Computed values

crystal & symmetry & method & calculated minimum direct band gap [eV] \\
\hline
InScTl$_2$Cl$_6$ & Fm$\bar{3}$m & HSE06 & 2.83 \\